Computed values

tetragonal (P4mm) BaTiO3(001) sandwiched between SrO-terminated SrRuO3(001) electrodes under short-circuit conditions, 17 cation planes thick, ending in TiO2, cubic perovskite SrRuO3 strained to fit the film, abrupt single-domain model, with Hf in place of all the outermost cations at its top interface, polarized toward the top interface by TASK on r²SCAN+rVV10 geometries (remark: not checked against measurements) => out-of-plane electric field Ez inside the film (negative if antiparallel to P) -2.5 MV/cm